DFT results

Pb<sub>2</sub>MgF<sub>6</sub> [R3, #146] / r2SCAN+rVV10 / net magnetization 0.0 μB per atom
CsEuI<sub>3</sub> [Pnma, #62] / r2SCAN+rVV10 / net magnetization 1.4 μB per atom
Cd2TeSe [I-42d] / r²SCAN / net magnetization 0.0 μB per atom
GeSe<sub>2</sub> [P4<sub>2</sub>/nmc, #137] / r2SCAN+D4 / net magnetization 0.0 μB per atom
TeO<sub>2</sub> [I-42d, #122] / r2SCAN+D4 / net magnetization 0.0 μB per atom
Sr<sub>3</sub>Co<sub>2</sub>O<sub>7</sub> [I4/mmm, #139] / r²SCAN (remark: the magnetic order is undecided) / net magnetization 0.0 μB per atom
Ni<sub>6</sub>SnS<sub>2</sub> [I4mm, #107] / r²SCAN (remark: the magnetic order is undecided) / net magnetization 0.0 μB per atom
GdCo2B6 [Immm] / r²SCAN / net magnetization 0.0 μB per atom
HfTi<sub>2</sub>Ni<sub>9</sub> [Cmcm, #63] / r²SCAN / net magnetization 0.0 μB per atom
Hf<sub>2</sub>Ru<sub>4</sub>BeAs [P4/mmm, #123] / r²SCAN / net magnetization 0.0 μB per atom
V<sub>3</sub>Co<sub>2</sub>Ru<sub>4</sub>Be<sub>3</sub> [P3m1, #156] / r²SCAN / net magnetization 0.0 μB per atom
GdHfSn [Pnma, #62] / r²SCAN / net magnetization 2.9 μB per atom
double perovskite Sr<sub>2</sub>MgOsO<sub>6</sub> / HSE / net magnetization 0.0 μB per atom
MgNi<sub>4</sub>Cu [F-43m, #216] / GGA-PBEsol / net magnetization 0.0 μB per atom
RbIBr<sub>2</sub> [Pa-3, #205] / r2SCAN+rVV10 / net magnetization 0.0 μB per atom
KEuCr2O6 [P4/mmm] / r²SCAN / net magnetization 0.0 μB per atom
LuCrOSe<sub>2</sub> [C2/m, #12] / r²SCAN (remark: the magnetic order is undecided) / net magnetization 0.6 μB per atom
MnRu<sub>2</sub>O<sub>6</sub> [P4<sub>2</sub>/mnm, #136] / r2SCAN+U / net magnetization 0.0 μB per atom
K<sub>3</sub>VO<sub>3</sub>(OH) [P2<sub>1</sub>/m, #11] / r2SCAN+U+rVV10 (remark: the magnetic order is undecided) / net magnetization 0.1 μB per atom
Mn<sub>4</sub>Si [C2/m, #12] / r²SCAN / net magnetization 0.0 μB per atom
SrCrO<sub>2</sub> [P4/mmm, #123] / r²SCAN / net magnetization 0.0 μB per atom
Fe<sub>2</sub>Ir<sub>2</sub>H [I4/mmm, #139] / r²SCAN / net magnetization 0.0 μB per atom
CsAuO [I4/mmm, #139] / GGA-PBE / net magnetization 0.0 μB per atom
Li<sub>3</sub>Ni<sub>2</sub>Ga<sub>3</sub>O<sub>8</sub> [R-3m, #166] / r²SCAN / net magnetization 0.0 μB per atom